Computed values

DFT (r2SCAN) predicts that Ti6GaN (R-3) has an energy of formation of -0.67 eV/atom.
hybrid DFT (HSE06) predicts that Ba2LuO3Br (P4/nmm) has a calculated band gap of 4.88 eV.